(10-11)-oriented trigonal GdLa2O3 surface [P-3m1]; r2SCAN; surface energy 1.02 J/m2
cubic La2O7Pt2 [Fd-3m]; HSE06; calculated least direct gap 2.92 eV
(021)-oriented monoclinic CdPSbSn surface [Cc]; r2SCAN+rVV10; surface energy 0.57 J/m2
tetragonal Al8Mn4Y [I4/mmm]; r2SCAN; largest atomic moment 2.74 μB; magnetisation 0.00 T; size of the spin polarisation at Fermi level 0.00 %; lead of parallel spins over the best other order -20 meV per magnetic atom